Computed values

When nitrogen substituting for oxygen in amorphous InGaZnO₄ with a low density of 5.53 g/cm³ (on O site, pre-defect bond distances to Ga/Zn/Zn = 1.85/1.87/1.97 Å) is calculated with HSE06 (remark: a learned potential made the glass; not checked against measurements, and a related check on crystals missed; a single hole may be bound too weakly; one site in one model), the transition level ε(+/0) measured down from the CBM is 0.95 eV, the transition level ε(0/-) measured down from the CBM is -0.04 eV, the transition level ε(+/0) measured from the VBM is 1.66 eV and the transition level ε(0/-) measured from the VBM is 2.65 eV.